{"formula": "freestanding (210)-oriented antipolar Pbca ZrO2 thin film with a thickness of 8 cation layers", "case": "orientation given in the axes of a 10.1 × 5.3 × 5.1 Å cell, both faces clean", "xc": "r2SCAN+rVV10", "remark": "not checked against measurements", "surface excess stress parallel to the cell edge of length 5.08 Å (positive values indicate tension) [N/m]": -2.64, "surface stress τ transverse to the 5.08 Å unit-cell edge (τ > 0 tensile) [N/m]": 0.61, "absolute shear surface stress along the 5.08 Å lattice vector [N/m]": 0.00}